Calculated properties

compound & space group & method & result \\
\hline
CsBaI3 & Cmcm & r2SCAN & formation energy per atom -2.10 eV atom⁻¹ \\
CaLaRu4Ge4 & P4/mmm & PET-OMat-S (machine-learned potential) & wavenumber of the lowest-lying optical phonon at the Brillouin zone centre (negative if imaginary) 65.51 1/cm \\